Computed values

LAK ΔSCF on r²SCAN geometries run on amorphous mixed oxide of indium, gallium and zinc in the atomic proportions 3:1:1, O atom (neighbours In at 2.01 Å (which has 5 O), In at 2.05 Å (5 O), In at 2.09 Å (5 O); 2.54 Å from the defect) at an O vacancy with one H 2.9 Å away (charge -1; as H on metal; the missing O was bonded to 2 In, 1 Ga and 1 Zn; the metals nearest to the vacant site are In at 1.4 Å, Ga at 1.7 Å, In at 2.5 Å, Zn at 2.5 Å and In at 3.6 Å) (remark: not checked against measurements; a learned potential made the glass; metals trap two of the electrons, and in HSE06 such forms are almost never as stable as charge +1; without the cell's charged background, about 0.2 eV higher per unit of positive charge) finished: oxygen 1s core-level binding energy minus its mean value in the film without defects = -0.63 eV
r²SCAN ΔSCF on r²SCAN+rVV10 geometries run on hydroxylated monoclinic ZrO2(-111), with 4.5 bridging OH per nm², O atom (bonded to H and C; donating an H bond to O) of intact adsorbed tBuCOOH, coverage 0.75 per nm² (remark: not checked against measurements; at best metastable, as a reacted form is lower) finished: core-level O 1s binding-energy shift (relative to O bonded to H and C in gaseous tBuCOOH) = -1.67 eV, initial-state part of the O 1s shift (relative to O bonded to H and C in gaseous tBuCOOH) = -0.05 eV, final-state (screening) part of the O 1s shift (relative to O bonded to H and C in gaseous tBuCOOH) = -1.62 eV
HSE06 ΔSCF on r²SCAN+rVV10 geometries run on HfO₂(001) (monoclinic, fluorinated, bridging F: 7.6 nm⁻²), O atom (bonded to C; one of 4 alike) of intact adsorbed Mo(CO)6, coverage 0.95 per nm² (remark: not checked against measurements; one of several forms of this termination; the surface is metastable, as it has a lower form) finished: ΔEB(O 1s) vs. O bonded to C in gas-phase molybdenum hexacarbonyl = 0.14 eV
PBEsol ΔSCF on r²SCAN+rVV10 geometries run on (0001)-oriented hexagonal La₂O₃ with a hydroxylated surface carrying 10.0 OH sites per nm², surface O atom (bonded to 3 La, and to Al of the adsorbate; 0.7 Å below the adsorbate-free surface's top heavy atom) beside the adsorbed product of the step O-H* + AlMe2(OiPr) → O-AlMe(OiPr)* + CH4, coverage 0.83 per nm² (remark: its lab check passed, but had no case like this; one of several forms of this termination; the surface is metastable, as it has a lower form; the substrate's O line converged slowly; the product may have lower forms; a little less sure, as it converged slowly) finished: O 1s chemical shift referenced to the substrate's own O 1s line = 0.64 eV
HSE06 ΔSCF on r²SCAN geometries run on amorphous mixed oxide of indium, gallium and zinc in the atomic proportions 3:2:1, O atom (neighbours Ga at 1.92 Å (which has 4 O), Ga at 1.96 Å (4 O), Ga at 1.97 Å (4 O), In at 2.45 Å (6 O); 2.22 Å from the defect) at an O vacancy (charge +2; the missing O was bonded to 1 In and 2 Ga; nearest metals Ga at 1.9 Å, Ga at 2.1 Å, In at 2.1 Å, In at 3.3 Å and Ga at 3.5 Å) (remark: not checked against measurements; a learned potential made the glass; includes a lasting rearrangement of the glass; without the cell's charged background, about 0.2 eV higher per unit of positive charge) finished: oxygen 1s core-level binding energy minus its mean value in the film without defects = 1.52 eV
r²SCAN ΔSCF on r²SCAN+rVV10 geometries run on Si₀.₅Ge₀.₅(100)-(2×1) slab whose dimer atoms each carry one Cl, O atom (in O3Ru; bonded to Ru, and to 2 Si of the surface) of reacted RuO4 (split into O2Ru (on Ge and Si), O (on Ge and Si) and O (on Si)), coverage 0.82 per nm² (remark: not checked against measurements; one random arrangement of the alloy; other products may be lower) finished: O 1s XPS chemical shift referenced to the O atom bonded to Ru in the free RuO₄ molecule = -1.36 eV, O 1s binding-energy shift excluding final-state relaxation, relative to O bound to Ru in gaseous RuO₄ = 0.07 eV, final-state term of ΔBE(O 1s) vs. gas-phase RuO₄ (reference O bonded to Ru) = -1.43 eV
HSE06 ΔSCF on r²SCAN geometries run on periclase (magnesia), Na_Mg defect, charge -1, atom: O with 5 Mg at 2.00 to 2.09 Å and 1 Na at 2.22 Å, 2.2 Å from the defect (remark: such values missed their lab check) finished: O 1s core-level shift (CLS) referenced to the ideal bulk crystal = -0.81 eV
RPBE ΔSCF on r²SCAN+rVV10 geometries run on clean Pt(111) surface, O atom (in OH; bonded to H, and to 2 Pt of the surface) of the adsorbed product of the step H2O → OH* + H* (H2O dissociates at a bond to H), coverage 0.94 per nm² (remark: not checked against measurements; the program warned about the relaxation's electronic state; the product may have lower forms) finished: shift in O 1s core ionisation energy (binding energy plus adsorbate-free surface work function) relative to oxygen attached to 2 H in H₂O gas = -3.91 eV
HSE06 ΔSCF run on SiO₂/GaN stack with interfaces on the polar GaN faces, added O atom (bonded to 3 Ga at 1.88 to 1.89 Å; 1.1 Å into the GaN from the interface at the N face (000-1) of GaN) at an N dangling bond (backed by three Ga) with O in place of the N (charge 0; 1.1 Å into the GaN from the interface at the N face (000-1) of GaN) in a stack (remark: atoms' shifts narrowly missed their lab check; one small model of the interface; includes this model's interface dipole) finished: EB − ⟨EB⟩ for O 1s (average taken inside the amorphous SiO₂ without the defect) = -0.54 eV
r²SCAN ΔSCF run on amorphous indium zinc oxide with an atomic In:Zn ratio of 2:1, O atom (neighbours Zn at 2.05 Å (which has 5 O), In at 2.07 Å (5 O), In at 2.20 Å (5 O), In at 2.38 Å (6 O); 3.78 Å from the defect) at an O vacancy (charge 0; the missing O was bonded to 3 In and 1 Zn; nearest metals Zn at 1.8 Å, In at 1.8 Å, In at 2.5 Å, In at 2.7 Å and Zn at 3.8 Å) (remark: not checked against measurements; a learned potential made the glass) finished: oxygen 1s core-level binding energy minus its mean value in the film without defects = 0.15 eV
HSE06 ΔSCF on r²SCAN geometries run on bixbyite indium sesquioxide (Ia3̄, no. 206), Ti_In–V_In, charge -2, on the In site with 6 O at 2.18 Å and the In site with 6 O at 2.13 to 2.23 Å, atom: O with 1 Ti at 1.93 Å and 2 In at 2.09 to 2.12 Å, 1.9 Å from the defect (remark: such values missed their lab check) finished: O 1s core-level shift (CLS) referenced to the ideal bulk crystal = -1.07 eV
r²SCAN ΔSCF on r²SCAN+rVV10 geometries run on clean Mo(110) surface, O atom (in C14H20HfO; bonded to C and Hf) of reacted Hf(MeCp)2Me(OMe) (rearranged), coverage 0.65 per nm² (remark: not checked against measurements; other products may be lower) finished: core-level O 1s binding-energy shift (relative to O bonded to C and Hf in gaseous Hf(MeCp)2Me(OMe), after adding the adsorbate-free surface's work function) = -0.49 eV, initial-state part of the O 1s shift (relative to O bonded to C and Hf in gaseous Hf(MeCp)2Me(OMe), after adding the adsorbate-free surface's work function) = 1.36 eV, final-state (screening) part of the O 1s shift (relative to O bonded to C and Hf in gaseous Hf(MeCp)2Me(OMe), after adding the adsorbate-free surface's work function) = -1.85 eV
HSE06 ΔSCF run on amorphous HfO2 on amorphous In3GaZn2O8, added O atom (bonded to 1 O at 1.45 Å, 1 Zn at 2.12 Å and 1 Hf at 2.21 Å; 1.0 Å into the amorphous HfO2 from the interface) at interstitial O (charge 0; 1.0 Å into the amorphous HfO2 from the interface) in a stack (remark: atoms' shifts narrowly missed their lab check; one small model of the interface) finished: EB − ⟨EB⟩ for O 1s (average taken inside the amorphous HfO₂ without the defect) = 1.76 eV
r²SCAN ΔSCF on HSE06 geometries run on HfSiO4 on Si(001), O atom (bonded to 2 Si at 1.68 to 1.78 Å and 1 Hf at 2.50 Å; 1.8 Å from the defect's centre; 0.3 Å into the amorphous HfSiO4 from the interface) at a Si dangling bond (backed by two Si and one O) (charge -1; 0.3 Å into the Si from the interface) in a stack (remark: atoms' shifts narrowly missed their lab check; one small model of the interface) finished: EB − ⟨EB⟩ for O 1s (average taken inside the amorphous HfSiO₄ without the defect) = -0.62 eV
PBEsol ΔSCF on HSE06 geometries run on amorphous HfO2 on amorphous InGaZn4O7, O atom (bonded to 3 Zn at 1.91 to 2.21 Å and 1 In at 2.17 Å; 3.7 Å from the defect's centre; 2.8 Å into the amorphous InGaZn4O7 from the interface) at an O vacancy with added 2 H (charge +2; 1.4 Å into the amorphous InGaZn4O7 from the interface) in a stack (remark: atoms' shifts narrowly missed their lab check; one small model of the interface; includes a wider rearrangement of the stack; atoms move off their sites) finished: EB − ⟨EB⟩ for O 1s (average taken inside the amorphous InGaZn₄O₇ without the defect) = -0.29 eV, initial-state part of ΔEB(O 1s) w.r.t. the mean EB of interior sites in amorphous InGaZn₄O₇ with the defect absent = -0.27 eV, O 1s final-state shift, referenced to the mean peak position in the interior of the pristine amorphous InGaZn₄O₇ = -0.02 eV
r²SCAN ΔSCF on r²SCAN+rVV10 geometries run on clean Ta(110) surface, O atom (bonded to C, and to 3 Ta of the surface; one of 4 alike) of intact adsorbed Mo(CO)6, coverage 0.81 per nm² (remark: not checked against measurements) finished: O 1s XPS chemical shift (work function of the adsorbate-free surface added) from O bound to C in gas-phase molybdenum hexacarbonyl = -2.70 eV, initial-state part of the O 1s shift (relative to O bonded to C in gaseous hexacarbonylmolybdenum, after adding the adsorbate-free surface's work function) = 0.27 eV, final-state (screening) part of the O 1s shift (relative to O bonded to C in gaseous hexacarbonylmolybdenum, after adding the adsorbate-free surface's work function) = -2.97 eV
HSE06 ΔSCF on r²SCAN geometries run on beta-gallia, Zn_Ga–Liᵢ, charge 0, on the Ga site with 6 O at 1.94 to 2.07 Å, atom: O with 2 Ga at 1.81 Å and 1 Zn at 1.91 Å, 1.9 Å from the defect (remark: such values missed their lab check) finished: O 1s XPS chemical shift vs. the equivalent site in the defect-free crystal = -0.42 eV, ΔEB(O 1s) relative to the perfect-crystal O site average = -0.29 eV
HSE06 ΔSCF on r²SCAN geometries run on a-InGaZnO₄ at a low density of 5.53 g/cm³, O atom (neighbours Ga at 1.93 Å (which has 4 O), Zn at 2.01 Å (4 O), Zn at 2.08 Å (4 O), In at 2.18 Å (5 O); 2.56 Å from the defect) at an O vacancy holding two H (charge 0; as two H on metals; the missing O was bonded to 3 In and 1 Ga; nearest metals Ga at 1.9 Å, In at 2.3 Å, In at 2.4 Å, In at 2.8 Å and Zn at 3.3 Å) (remark: not checked against measurements; a learned potential made the glass; includes a lasting rearrangement of the glass) finished: oxygen 1s core-level binding energy minus its mean value in the film without defects = -0.35 eV
HSE06 ΔSCF on r²SCAN geometries run on amorphous In-Zn oxide (In:Zn = 1:1), O atom (neighbours Zn at 1.96 Å (which has 3 O), Zn at 1.98 Å (4 O), Zn at 2.17 Å (4 O), In at 2.18 Å (6 O); 2.78 Å from the defect) at interstitial H (charge -1; as H on metal; nearest metals Zn at 1.7 Å, In at 1.9 Å, Zn at 2.9 Å, Zn at 3.3 Å and Zn at 3.4 Å) (remark: not checked against measurements; a learned potential made the glass; usually not the lowest form at this charge; includes a lasting rearrangement of the glass; without the cell's charged background, about 0.2 eV higher per unit of positive charge) finished: oxygen 1s core-level binding energy minus its mean value in the film without defects = 0.35 eV
r²SCAN ΔSCF run on amorphous Ga-Zn oxide (Ga:Zn = 5:1), O atom (of a hydroxyl; neighbours Ga at 1.91 Å (which has 5 O), Ga at 1.95 Å (3 O); H at 1.007 Å; 1.01 Å from the defect) at interstitial H (charge -1; as a hydroxyl; nearest metals Ga at 2.4 Å, Ga at 2.5 Å, Ga at 2.6 Å, Ga at 2.6 Å and Ga at 2.9 Å) (remark: a learned potential made the glass; metals trap two of the electrons; includes a lasting rearrangement of the glass; without the cell's charged background, about 0.2 eV higher per unit of positive charge) finished: oxygen 1s core-level binding energy minus its mean value in the film without defects = 0.92 eV
PBEsol ΔSCF on HSE06 geometries run on o-Hf₀.₅Zr₀.₅O₂(100)/a-SiO₂ heterostructure, O atom (bonded to 1 Si at 1.73 Å, 1 Zr at 2.14 Å and 1 Hf at 2.14 Å; 5.4 Å from the defect's centre; 0.3 Å into the amorphous SiO2 from the interface) at interstitial H (charge -1; 0.4 Å into the amorphous SiO2 from the interface) in a stack (remark: atoms' shifts narrowly missed their lab check; one small model of the interface; the alloy is an ordered stand-in) finished: change in the same atom's O 1s binding energy on introducing the defect = -0.18 eV, initial-state part of the defect-induced O 1s BE shift (same atom, with vs. without the defect) = -0.22 eV, final-state (screening) contribution to the O 1s binding energy shift relative to the same atom in the defect-free structure = 0.04 eV
r²SCAN ΔSCF on r²SCAN+rVV10 geometries run on bare CoSi2(111), ending in a Si-Co-Si trilayer, O atom (bonded to W, and to Si of the surface) of intact adsorbed WOCl4, coverage 0.91 per nm² (remark: not checked against measurements; partly dissociated, with a bond stretched by over 18%; at best metastable, as a reacted form is lower) finished: BE(O 1s) + Φ(adsorbate-free surface) − BE(O 1s, O bonded to W in WOCl₄ gas) = -2.70 eV, O 1s BE shift, initial-state part (adsorbate-free surface WF added, reference: O bonded to W in gas-phase WOCl₄) = -0.32 eV, O 1s BE shift due to final-state effects, referenced to O bound to W in WOCl₄ vapor (WF of the adsorbate-free surface added to the BE) = -2.38 eV
PBEsol ΔSCF on HSE06 geometries run on amorphous Al₂O₃ on an amorphous InGaZn₄O₇ substrate, O atom (bonded to 1 H at 0.97 Å, 3 Zn at 2.07 to 2.27 Å and 1 In at 2.39 Å; bonded to the added H; 7.0 Å into the amorphous InGaZn4O7 from the interface) at N on O's site with added H (charge +5; spin moment 1 μB; 6.7 Å into the amorphous InGaZn4O7 from the interface) in a stack (remark: atoms' shifts narrowly missed their lab check; one small model of the interface; the mean of any spin-split line; includes a wider rearrangement of the stack; an unsure alignment; atoms move off their sites) finished: EB − ⟨EB⟩ for O 1s (average taken inside the amorphous InGaZn₄O₇ without the defect) = 1.86 eV
LAK ΔSCF on r²SCAN geometries run on amorphous mixed oxide of indium, gallium and zinc in the atomic proportions 5:1:3, O atom (of those within 4 Å) whose 1s level changes most at an O vacancy holding one H (charge -1; with two electrons trapped on metals) (remark: not checked against measurements; a learned potential made the glass; without the cell's charged background, about 0.2 eV higher per unit of positive charge; most sites may ionize in a larger cell; most sites are probably less stable than at charge +1) finished: O 1s BE shift vs. the defect-free film's O mean (average of 18 sites) = -0.55 eV, shift in O 1s core-electron binding energy (ΔCEBE) from the O average of the film without defects, minimum of 18 sites = -1.54 eV, shift in O 1s core-electron binding energy (ΔCEBE) from the O average of the film without defects, maximum of 18 sites = 0.25 eV, ΔBE(O 1s) vs. the defect-free film's O mean, avg. of the 4 sites bonded to 2 In + 2 Zn = -0.31 eV, average O 1s chemical shift for oxygen bonded to 1 In, 1 Ga and 1 Zn (3 sites, relative to the mean oxygen binding energy in the defect-free film) = -0.56 eV
PBEsol ΔSCF on r²SCAN+rVV10 geometries run on Ge(100)-(2×1) slab with one SH at the same end of every dimer in a row and one H at the opposite end, O atom (in ClMoO2; bonded to Mo; one of 2 alike) of the adsorbed product of the step S-H* + MoO2Cl2 → S-MoO2Cl* + HCl, coverage 0.78 per nm² (remark: not checked against measurements; the product may have lower forms; less sure, as electrons probably drifted into a level that the hole pulls down) finished: O 1s XPS chemical shift referenced to the O atom bonded to Mo in the free MoO₂Cl₂ molecule = -2.87 eV
LAK ΔSCF on r²SCAN geometries run on amorphous mixed oxide of indium, gallium and zinc in the atomic proportions 10:1:1, O atom (neighbours Zn at 1.92 Å (which has 4 O), In at 2.05 Å (5 O), In at 2.15 Å (6 O); 3.11 Å from the defect) at an O vacancy holding two H (charge 0; as two H on metals; the missing O was bonded to 2 Ga and 1 Zn; nearest metals Ga at 1.6 Å, Ga at 2.1 Å, Zn at 2.1 Å, Ga at 3.2 Å and In at 3.5 Å) (remark: not checked against measurements; a learned potential made the glass; includes a lasting rearrangement of the glass) finished: oxygen 1s core-level binding energy minus its mean value in the film without defects = -0.28 eV
HSE06 ΔSCF on r²SCAN geometries run on amorphous mixed oxide of indium, gallium and zinc in the atomic proportions 5:1:6, O atom (of a hydroxyl; neighbours Zn at 1.99 Å (which has 5 O), Zn at 2.05 Å (4 O); H at 0.969 Å; 0.97 Å from the defect) at interstitial H (charge -1; as a hydroxyl; nearest metals Zn at 2.3 Å, Zn at 2.4 Å, Zn at 2.5 Å, In at 2.5 Å and Zn at 2.8 Å) (remark: a learned potential made the glass; it may ionize in a larger cell; metals trap two of the electrons, and in HSE06 such forms are almost never as stable as charge +1; without the cell's charged background, about 0.2 eV higher per unit of positive charge) finished: oxygen 1s core-level binding energy minus its mean value in the film without defects = 0.42 eV
LAK ΔSCF on r²SCAN geometries run on amorphous indium zinc oxide with an atomic In:Zn ratio of 1:5, O atom (neighbours Zn at 1.96 Å (which has 4 O), Zn at 1.97 Å (4 O), Zn at 2.02 Å (4 O), In at 2.15 Å (3 O); 3.09 Å from the defect) at an O vacancy holding one H (charge -1; as H on metal; the missing O was bonded to 2 In and 2 Zn; nearest metals Zn at 1.8 Å, Zn at 2.0 Å, In at 2.3 Å, In at 2.7 Å and Zn at 3.4 Å) (remark: not checked against measurements; a learned potential made the glass; it may ionize in a larger cell; metals trap two of the electrons, and in HSE06 such forms are almost never as stable as charge +1; without the cell's charged background, about 0.2 eV higher per unit of positive charge) finished: oxygen 1s core-level binding energy minus its mean value in the film without defects = -0.34 eV
r²SCAN ΔSCF on r²SCAN+rVV10 geometries run on clean Ni(111) surface, O atom (in C6H5CoO; bonded to C, and to Ni of the surface) of the adsorbed product of the step CoCp(CO)2 → Co(C5H5)(CO)* + CO*, coverage 1.20 per nm² (remark: not checked against measurements; the product may have lower forms) finished: ΔEB(O 1s) + Φ(adsorbate-free surface), relative to gaseous (C5H5)Co(CO)2, O bonded to C = -3.24 eV, initial-state part of the O 1s shift (relative to O bonded to C in gaseous CoCp(CO)2, after adding the adsorbate-free surface's work function) = 0.00 eV, final-state (screening) part of the O 1s shift (relative to O bonded to C in gaseous CoCp(CO)2, after adding the adsorbate-free surface's work function) = -3.24 eV
HSE06 ΔSCF run on SiO₂ on the Si₃N₄ substrate, O atom (bonded to 2 Si at 1.61 to 1.62 Å with an angle of 130°; 4.6 Å from the defect's centre; 1.6 Å into the amorphous SiO2 from the interface) at an O vacancy (charge 0; 0.2 Å into the amorphous SiO2 from the interface) in a stack (remark: atoms' shifts narrowly missed their lab check; one small model of the interface) finished: EB − ⟨EB⟩ for O 1s (average taken inside the amorphous SiO₂ without the defect) = -0.39 eV
HSE06 ΔSCF on r²SCAN geometries run on amorphous indium zinc oxide with an atomic In:Zn ratio of 5:1, O atom (neighbours In at 2.18 Å (which has 6 O), In at 2.19 Å (5 O), In at 2.21 Å (5 O), In at 2.36 Å (5 O); 3.35 Å from the defect) at an O vacancy holding one H (charge +1; as H on metal; the missing O was bonded to 1 In and 2 Zn; nearest metals Zn at 1.8 Å, Zn at 1.9 Å, In at 2.0 Å, In at 3.2 Å and In at 3.7 Å) (remark: not checked against measurements; a learned potential made the glass; without the cell's charged background, about 0.2 eV higher per unit of positive charge) finished: oxygen 1s core-level binding energy minus its mean value in the film without defects = 0.33 eV
HSE06 ΔSCF on r²SCAN geometries run on corundum (aluminium oxide), Ga_Al–La_Al, charge -2, atom: O with 2 Al at 1.77 to 1.86 Å and 1 La at 2.10 Å, 2.1 Å from the defect (remark: such values missed their lab check) finished: O 1s core-level shift (CLS) referenced to the ideal bulk crystal = -2.50 eV